| Compound | Space group | Theory | Remark | Atomic volume [Å^3/atom] |
|---|---|---|---|---|
| AuGaSe$_2$ | I$\bar{4}$2m | DFT (PBEsol) | - | 25.8 |
| CsLiS | P2$_1$/m | HSE06 hybrid DFT | - | 35.4 |
| RbCaCl$_3$ | I4/mcm | r2SCAN meta-GGA | - | 30.2 |
| Cd$_2$Ga$_8$P$_8$SeS | Pm | r2SCAN meta-GGA | - | 21.4 |
| YCuOS | P4/nmm | r2SCAN meta-GGA | - | 15.1 |
| CsRbBi$_2$H$_2$ | P1 | r2SCAN meta-GGA | doubtful | 35.7 |
| CaTi$_2$In$_2$Ga$_2$ | Imm2 | PET-OMat-S (machine-learned potential) | - | 20.4 |
| Pt$_2$CoPdNi$_4$Si$_4$ | I4mm | DFT-LDA | - | 11.9 |
| GaSbO4 | C2/m | HSE06 hybrid DFT | - | 12.4 |
| FeCo$_4$Al$_3$ | P4/mmm | DFT (PBEsol) | - | 11.2 |
| YAg2GaAl | P4/nmm | r2SCAN meta-GGA | - | 19.7 |
| In$_5$PAs$_4$ | Imm2 | DFT (PBEsol) | - | 27.5 |